Calculated properties

| Formula | Space group | Case | Theory | Remark | Result |
|---|---|---|---|---|---|
| Au1 Mg1 Pd1 Y1 | - | (110) film, t ≈ 12 Å, outermost Au atoms replaced with Cu | HSE | - | density of states within about 0.2 eV of the Fermi energy 0.524 states/eV per atom |
| Mo2 Se3 Te1 | C2/m | - | PET-OMat-S+D3(BJ) (machine-learned potential) | - | bulk modulus 54 GPa |
| EuHg3 | - | (0001) film, about 8 Å thick | LDA | not the ground state | total magnetic moment per atom 1.86 μB/atom |
| As4 Cd2 In1 V1 | I4̄ | Mo-for-vanadium substitution (Mo_V), site fraction 1/4 | GGA-PBEsol | - | length of lattice vector a 5.992 angstrom; unit cell dimension c 11.57 angstrom; average distance from the dopant site to its 4 nearest neighbors 2.383 angstrom; relative change in volume per atom 0.622 % |